Simulation summary

| crystal | space group | functional | shear modulus [GPa] | Young's modulus [GPa] |
|---|---|---|---|---|
| Zn4CoS5 | I-4 | r2SCAN meta-GGA | 35 | 92 |
| LaTiN2 | Pmmn | r2SCAN meta-GGA | 86 | 221 |
| FeRhO<sub>4</sub>H<sub>2</sub> | R3m | r2SCAN+rVV10 | 42 | 112 |
| Be<sub>3</sub>Ru | Pmma | r2SCAN meta-GGA | 151 | 357 |